Simulation summary

When the reaction O-H* + MoCl5 → O-MoCl4* + HCl at a full inhibitor layer of (dimethylamino)trimethylsilane (bound by SiMe3(NMe2) + H* → SiC3H9* + C2H7N; 2.8 per nm²), less one molecule per cell, on amorphous SiO2 with 4.1 OH/nm² (supercell area of 1.45 nm²) is calculated with rev-vdW-DF2//r²SCAN+rVV10 (remark: not checked against measurements; one patch of a glass that a learned potential made; the slab has a lower form), the E_TS − E(separated reactants) is 0.41 eV, the surface reaction barrier starting from the adsorbed state is 0.98 eV, the change in transition-state energy on inhibition, inhibited minus uninhibited, most favourable site on each surface is 0.72 eV and the reaction energy from the separated reactants to the separated products is 0.32 eV.

When the reaction [C4H9S]* + HfI4 → I* + [C4H9S]HfI3 at a full inhibitor layer of butanethiol (bound by BuSH → C4H9S* + ½ H2; 5.7 per nm²), less one molecule per cell, on bare ruthenium(0001) (supercell area of 1.57 nm²) is calculated with rev-vdW-DF2//r²SCAN+rVV10 (remark: not checked against measurements; a lower path may exist; from a constrained structure, not a true saddle; the top may be a constrained point on the way into the layer), the E_TS − E(separated reactants) is 1.28 eV.